Calculated properties

interstitial H near Si3N4 on polar Al0.25Ga0.75N faces, interface 2: Si3N4 on N-face Al0.25Ga0.75N(000-1), distance into amorphous Si3N4: 0.1 Å, coordination at charge +1: 1 N, at charge -1: 1 Si | TASK (remark: one site in one model; shallow levels aren't counted) | equilibrium charge state with EF = E_VBM of Al0.25Ga0.75N 1 e | most stable defect charge when the Fermi energy is at the bottom of the Al0.25Ga0.75N conduction band -1 e
Al substituting for Si near the SiO2/Al0.25Ga0.75N interfaces on both polar faces, interface 2 between Al0.25Ga0.75N (N face, (000-1)) and amorphous SiO2, 1.3 Å into the SiO2, mixed site with 1 N and 3 O neighbours | HISS (remark: one site in one model; shallow levels aren't counted) | equilibrium charge state with EF = E_VBM of Al0.25Ga0.75N 1 e | most stable defect charge when the Fermi energy is at the bottom of the Al0.25Ga0.75N conduction band -1 e